1. V_S + F near the interface of amorphous HfO2 on single-layer WS2, 1.5 Å inside the WS2 monolayer, measured from interface 1: TASK (remark: one site in one model; a metastable level in HSE06; includes a wider rearrangement of the stack; its depth differs with its charge; the same calculation in HSE06 missed its lab check) (-1/-2) charge transition level above the VBM of monolayer WS2 1.76 eV